First-principles data

Q: What does PET-OMat-S (machine-learned potential) give for In₂Bi in Fd3̄m?
A: The V/N is 29.6 Å3/atom.

Q: What does PBE+U give for GdAl3BC2 in P63mc?
A: The V/N is 13.5 Å3/atom.